DFT results

We ran HSE06 on a C dopant on a Sr site in tausonite (strontium titanium trioxide) (remark: a further charge may be stable) and found that its highest stable charge state is 2 e and its lowest stable net charge is 0.00 e.

We ran r2SCAN+rVV10 on the reaction O-[C4H12NSi]* + HfCp(OMe)3 → O-Hf(C5H5)(OMe)2* + [C4H12NSi]OMe (HfCp(OMe)3 = (cyclopentadienyl)trimethoxohafnium) at a full inhibitor layer of bis(dimethylamino)dimethylsilane (bound by SiMe2(NMe2)2 + H* → SiC4H12N* + C2H7N; 2.1 per nm²) on a-SiO₂ (4.1 OH/nm²) (in-plane cell area 1.45 nm²) (remark: an unconfirmed saddle; one patch of a glass that a learned potential made; the slab has a lower form) and found that its qB(reacting Si, TS) from Bader charge analysis is 3.10 e and its qB(reacting Hf, TS) from Bader charge analysis is 2.52 e.

We ran r²SCAN on a Zn atom (neighbours O at 1.93, 1.98 and 2.00 Å; H at 1.68 Å; nearest metal Ga at 2.95 Å; 1.68 Å from the defect) at an O vacancy holding one H (charge 0; as H on metal; the missing O was bonded to 1 Ga and 3 Zn; nearest metals Ga at 1.6 Å, Zn at 2.0 Å, Zn at 2.1 Å, Zn at 2.8 Å and Ga at 3.2 Å) in amorphous Ga-Zn oxide (Ga:Zn = 1:5) (remark: a learned potential made the glass; this form is never the stable one in HSE06) and found that its s-like net spin within the atom's PAW radius is 0.018 electrons, its atomic p spin population (PAW sphere) is 0.027 electrons and its d-orbital spin population in the atom's PAW sphere is 0.012 electrons.

When the surface reaction HCOOH(ads) → CHOH(ads) + O(ads) on Ru(0001) precovered with 1.9 ethylcyclopentadienyl groups per nm² (slab cell with a surface area of 1.59 nm²) is calculated with harmonic transition-state theory on r2SCAN+rVV10//rev-vdW-DF2 (remark: the same calculation in rev-vdW-DF2 missed its lab check on clean surfaces' barriers; any barrier to entering the layer is left out), the log10 of the reactive uptake coefficient at 300 °C, excluding site blocking by the layer is -2.8.

We ran ωB97M-V//ωB97X-D3(BJ) on gaseous Rh(C2H4)(CO) (name: carbonyl(ethylene)rhodium) (remark: not checked against measurements) and found that its vertical IE is 8.03 eV and its vertical electron detachment energy of the anion is 1.63 eV.

We ran r2SCAN+rVV10//rev-vdW-DF2 on the MoO(OH) adsorbate on Mo(110) (remark: the same calculation in rev-vdW-DF2 missed its lab check) and found that its E_f [reference phases: Mo(s), H₂O(g), H₂(g)] is -1.95 eV.

When the Σ41 (443)[1-10] symmetric tilt grain boundary in bcc W is calculated with RPBE (remark: not checked against measurements), the work of separation is 4.36 J/m².

When a Mg dopant on a Si site in beta-trisilicon tetranitride (charge 0, spin 1, about Cs symmetry, nucleus: Si with 4 N at 1.72 to 1.73 Å, 4.12 Å from the atom with the most spin, mean of 3 alike) is calculated with HSE06 (remark: the isotropic part lacks core polarization), the ²⁹Si HFC Axx (principal value of smallest magnitude) is 13.5 MHz, the median-magnitude eigenvalue of A(²⁹Si) is 13.7 MHz and the largest-magnitude principal value of the ²⁹Si hyperfine tensor is 14.0 MHz.

We ran r2SCAN+rVV10 on the reaction In* + 3 F* + 2 HCOOH(g) → In vacancy + InF(HCOO)2(g) + 2 HF(g) at a top In atom (originally bonded to 6 F) on (011̄2) surface of InF₃ (1.17 nm² slab cell) (remark: this method missed its lab check on which materials etch) and found that its ΔE_rxn per atom removed (overall reaction) is 3.95 eV.

When an atomic nitrogen adsorbate layer on the Sc/Si-terminated ScSi(010) slab (bulk cell with c < a < b) (slab cell with a surface area of 1.16 nm²) is calculated with rev-vdW-DF2 (remark: not checked against measurements), the adlayer formation energy per adsorbate at 0.9/nm², with gas-phase N₂ as the reference state is -0.95 eV.

We ran PBEsol on r2SCAN geometries on vacancy-assisted Ti migration in cubic cobalt disilicide (Fm3̄m) (occupying the Co lattice site, associated with a missing Co atom) (remark: not checked against measurements; an upper bound; activation energies built on it missed their lab check) and found that its 3D migration barrier is 2.57 eV and its highest saddle-point energy for solute jumps, relative to the most stable solute–vacancy pair is 1.82 eV.

When the ledge along [11̄1] on the (110)-oriented surface of cubic nickel monoaluminide (Pm3̄m) (unreconstructed monatomic step, vicinal (3 2 1̄) surface, terrace width 5.8 Å, Al atom with coordination number 8 (cutoff 2.98 Å)) is calculated with PBEsol, the outward relaxation perpendicular to the vicinal surface relative to the bulk-terminated position is -0.05 angstrom and the average change from bulk in the lengths of bonds to neighboring atoms is -0.7 %.

When AlMe2Cl adsorbed on bare diamond(100), with symmetric dimers (2×1) (non-dissociative adsorption, θ = 0.99 nm⁻²) is calculated with r2SCAN+rVV10 (remark: partly dissociated, with a bond stretched by over 18%; at best metastable, as a reacted form is lower in r2SCAN+rVV10), the d_min(Al_ads-C_surf) is 2.03 angstrom, the d_min(Cl_ads-C_surf) is 1.83 angstrom, the largest-magnitude change in Al-Cl bond length on adsorption (signed) is 0.413 angstrom and the largest-magnitude change in Al-C bond length on adsorption (signed) is 0.016 angstrom.

We ran LDA on anatase-phase TiO₂ with 2 Nd substituted for Ti and 1 O atom removed in a cell of 12 formula units (lowest-energy configuration found, zero stress, space group P1, axes of the ideal anatase cell with a ≤ b) (remark: the same calculation in PBEsol on the r2SCAN+rVV10 structure missed its lab check; the anatase cell is partly reconstructed) and found that its ε∞,aa is 5.69, its ε∞ (E ∥ b) is 5.81 and its cc component of the high-frequency dielectric tensor ε∞ is 5.44.

We ran transition-state theory on rev-vdW-DF2//r2SCAN+rVV10 on the reaction Si-H* + MoO2Cl2 → Si-Cl* + MoHO2Cl (ligand's swap with surface hydrogen) on Si(100)-(2×1), with one H on each dimer atom (1.18 nm² cell) (remark: not checked against measurements) and found that its log10 of the number of barrier crossings per second per free site from the gas at 1 Torr, 100 °C is -7.6, its log10 of the number of barrier crossings per second per free site from the gas at 1 Torr, 200 °C is -5.9, its log10 of the number of barrier crossings per second per free site from the gas at 1 Torr, 300 °C is -4.8, its log10 of the number of barrier crossings per second per free site from the gas at 1 Torr, 400 °C is -3.9, its log10(k/s⁻¹) from the adsorbed state at 100 °C is -0.2 and its log10(k/s⁻¹) from the adsorbed state at 200 °C is 2.4.

When the dissociation of adsorbed Si₂H₆ into adsorbed SiH₃SiH₂ and H on O-covered, Si-terminated tetragonal MoSi₂(112) (7.3 O nm⁻²) (slab cell with a surface area of 1.24 nm²) is calculated with RPBE//rev-vdW-DF2 (remark: the layer has a lower arrangement that the search missed; the surface itself rearranges; counts from the reactant's rearranged layer; may include a further rebuilding of the surface; a lower path may have been missed; any barrier to entering the layer is left out), the transition-state energy relative to the gas-phase reactant is 0.65 eV.

When a Cu adatom on I-covered Cu(100) (θ = 0.25 ML) is calculated with r2SCAN+rVV10 (remark: not checked against measurements; the added element's arrangement is assumed), the surface migration energy by the hopping mechanism, easiest direction is 0.483 eV.

When an O vacancy with added H and F near the interface of amorphous SiO2 on amorphous InGaZnO4 (model 2) (0.4 Å into the amorphous SiO2 from interface 1) is calculated with r²SCAN (remark: one site in one model; includes a wider rearrangement of the stack; not checked against measurements), the binding energy (positive if bound) relative to a free H atom and a free F atom (charge 0 before and after) is 7.37 eV.

We ran r2SCAN+rVV10 on Pd adatom on free-standing DV-graphene (at its adsorption site) (remark: the spin state depends on the k-mesh) and found that its Hirshfeld atomic spin moment, Pd is 0.00 Bohr magnetons and its net spin moment is 0 Bohr magnetons.

When gaseous TiEtCl (name: chloro(ethyl)titanium) is calculated with CCSD(T)//ωB97X-D3(BJ) (remark: not checked against measurements; not a one-electron transition, so may not be a spectrum's first strong band), the vertical IE is 7.09 eV.

When a C atom (in C2H5S; bonded to 3 H and C) of reacted EtSH (split into C2H5S (on Zn) and H (on O)) on hydroxylated wurtzite ZnO(0001) (5.6 bridging OH/nm²) (areal coverage of 0.92 per square nanometer) is calculated with HSE06 ΔSCF on r2SCAN+rVV10 geometries (remark: its lab check passed, but had no case like this; the slab has an unscreened polarization field; the slab's own field lowers the top's lines by roughly 0.2 eV against the substrate's; other products may be lower), the binding energy Eb of the carbon 1s level with respect to the vacuum level of the surface without adsorbates (calibrated to one measured line) is 288.59 eV.

We ran r2SCAN on r2SCAN+rVV10 geometries on a free-standing (010) film of 6 cation layers cut from monoclinic (P21/c) ZrO2 (at -1.5% biaxial strain, bare) (remark: not checked against measurements) and found that its surface energy per unit area (mean of both faces, relative to the equally strained crystal) is 1.37 J/m², its ΔE vs. unstrained bulk m-phase (P21/c) is 389.3 meV per cation, its total energy of the uncleaved crystal at matching strain relative to that of undeformed monoclinic bulk (space group P21/c) is 18.6 meV per cation and its size of the vacuum-level shift from one face to the other is 0.00 eV.

When the etch step Cl2(g) → Cl (on its neighbour Ge) + Cl (on the site's own Ge), with the surface's Ge-Ge (the named bond) parted (the first reaction of Cl2 near the Ge-Ge back bond of (*Ge)2GeCl2; once the site has reacted with 1 Cl2) on mono-Cl-terminated Ge(100)-(2×1) (one Cl bonded to each dimer atom) (1.28 nm² slab cell) is calculated with r2SCAN+rVV10 (remark: includes the strain of a crowded layer), the r‡(Cl-Cl), bond cleaved in the reaction is 2.10 angstrom and the minimum possible magnitude of the TS imaginary frequency is 37 cm^-1.

We ran binary-encounter-Bethe (BEB) theory on Hartree-Fock orbitals with an ωB97M-V threshold on gaseous BH(NEt2) (name: (diethylamido)hydridoboron) (remark: not checked against measurements) and found that its total ionization cross section at an incident electron energy of 50 eV is 14.0 Å², its total ionization cross section at an incident electron energy of 70 eV is 14.9 Å², its total ionization cross section at an incident electron energy of 100 eV is 14.5 Å², its total ionization cross section at an incident electron energy of 200 eV is 11.5 Å², its total ionization cross section at an incident electron energy of 500 eV is 6.71 Å² and its total ionization cross section at an incident electron energy of 1000 eV is 4.06 Å².

When I on P's site in zinc-blende InP (F-43m) (charge +2) is calculated with PBEsol, the separation between the iodine atom and each of its 4 nearest indium atoms is 3.01 angstrom and the I–In bond-stretching stiffness for each of the 4 In atoms closest to I is 1.6 eV/Å².

We ran RPBE//rev-vdW-DF2 on the elementary step CH₃C(CH₃)NCHC* + * → CH₃C(CH₂)NCHC* + H* on NiSi₂(111) with Si termination and found that its intrinsic activation energy of the surface step, from the adsorbed reactant is 0.71 eV.

When the gas-phase reaction SiMe2(NMe2)2 → SiMe2(NMe2) + NMe2 is calculated with ωB97M(2)//PBE0-D3(BJ) (remark: not checked against measurements), the bond dissociation enthalpy at 298 K is 407.1 kJ mol⁻¹.

We ran PBEsol on HSE06 geometries on an oxygen divacancy in monoclinic hafnium(IV) oxide (P2₁/c) (charge -1, spin 1/2, on the O site with 4 Hf at a mean 2.20 Å and the O site with 4 Hf at a mean 2.20 Å, about Ci symmetry, nucleus: O with 3 Hf at 2.03 to 2.11 Å, 3.6 Å from the atom with the most spin, mean of 2 alike) and found that its Fermi contact hyperfine coupling a_iso of ¹⁷O is -3.43 MHz, its uniaxial hyperfine constant b of the oxygen-17 nucleus (A∥ = a + 2b) is -1.70 MHz, its eQV_zz/h at the ¹⁷O nucleus is 0.55 MHz and its spin-up minus spin-down electron count in the atom's Voronoi cell is 0.031 electrons.

When the aqueous cleavage of the Si-O bond of Si(OH)2-O in the ring Si(OH)2O(SiH2O)4 (a cluster model of SiO2) by water (helped by H3PO4) (3 extra explicit H2O, [etchant] = 1 M, second alternative to the lowest path found, associative) is calculated with ωB97M-V/SMD//B3LYP-D4 (remark: this method missed its lab check), the Δ‡G at 25 °C (greatest increase from the reactants or any preceding local minimum) is 94.8 kJ mol⁻¹.

We ran HSE06 on r2SCAN geometries on the metal with the most spin at an O vacancy holding one H (charge 0; with one electron trapped on metals) in amorphous InGaZnO₄ (remark: not checked against measurements; a learned potential made the glass; this method's Ga and In couplings were 30 to 70% too small in two measured radicals; the isotropic part lacks core polarization; such forms are almost never the stable ones; most sites may ionize in a larger cell; some sites aren't minima in HSE06; some sites ionize in HSE06) and found that its isotropic ¹¹⁵In hyperfine coupling (mean over 11 sites where that is In) is 5595 MHz, its ¹¹⁵In contact hyperfine constant (min over sites where that atom is In, N = 11) is 2261 MHz, its maximum isotropic ¹¹⁵In hyperfine coupling constant among 11 sites where that atom is In is 7978 MHz and its scatter (1σ) of the isotropic ¹¹⁵In hyperfine coupling (over 11 sites where that is In) is 1804 MHz.

When the gas-phase reaction TiEt(NMe2)3 → Ti(NMe2)3 + Et is calculated with a collision-limit estimate on PBE0-D3(BJ) (remark: not checked against measurements), the upper limit of log10 k∞ (k∞ in s⁻¹) at 200 °C is -6.8, the upper limit of log10 k∞ (k∞ in s⁻¹) at 300 °C is -2.2 and the upper limit of log10 k∞ (k∞ in s⁻¹) at 400 °C is 1.0.

We ran r²SCAN on an In atom (with a share of the trapped electrons; neighbours O at 2.15, 2.21, 2.24 and 2.62 Å; nearest metal Zn at 2.62 Å; 3.01 Å from the defect) at interstitial H (charge -1; as a hydroxyl; nearest metals Zn at 2.3 Å, Zn at 2.6 Å, Zn at 2.6 Å, Zn at 2.6 Å and Zn at 2.7 Å) in non-crystalline In-Zn oxide of metal composition In:Zn = 1:2 (remark: such values missed their lab check, which had only other elements; a learned potential made the glass; it may ionize in a larger cell; metals trap two of the electrons, and in HSE06 such forms are almost never as stable as charge +1) and found that its indium-115 quadrupolar coupling C_Q is -234 MHz and its electric field gradient asymmetry parameter is 0.63.